Calculated properties

When ordered Hf₁.₅Zr₀.₅CSe (P3m1, #156) is calculated with r2SCAN, the spectral width of the hyperbolic regime is 0.00 eV and the interband ε2 averaged over 800–2500 nm is 30. We ran r2SCAN on Ga₄Pt₄Sr₃ (Immm, #71) and found that its spectral width of the hyperbolic regime is 0.00 eV and its interband ε2 averaged over 800–2500 nm is 30.